We ran DD-RSH-CAM on Cu on the Ca site (Cu_{Ca}) in fluorite calcium fluoride (remark: this charge state isn't settled) and found that its distance from the Cu atom to its nearest neighbour, F (charge 0) is 2.00 Å, its displacement of the Cu atom from the lattice site (charge 0) is 0.01 Å, its distance from the Cu atom to its nearest neighbour, F (charge -1) is 2.42 Å, its displacement of the Cu atom from the lattice site (charge -1) is 0.02 Å, its distance from the Cu atom to its nearest neighbour, F (charge -3) is 2.71 Å and its displacement of the Cu atom from the lattice site (charge -3) is 1.04 Å.
We ran DD-RSH-CAM on Cu on the Y site (Cu_{Y}) in orthorhombic yttrium fluoride (Pnma) (remark: this charge state isn't settled) and found that its distance from the Cu atom to its nearest neighbour, F (charge -1) is 1.92 Å, its displacement of the Cu atom from the lattice site (charge -1) is 0.80 Å, its distance from the Cu atom to its nearest neighbour, F (charge -2) is 2.32 Å, its displacement of the Cu atom from the lattice site (charge -2) is 0.26 Å, its distance from the Cu atom to its nearest neighbour, F (charge -4) is 2.17 Å and its displacement of the Cu atom from the lattice site (charge -4) is 1.14 Å.